DFT results

We ran HSE on WCuAl [P3112] and found that its calculated band-gap energy is 0.00 eV.

When cesium strontium manganese bromide (Cs₂SrMnBr₆) [P3̄m1, no. 164] is calculated with WC, the calculated band-gap energy is 2.12 eV.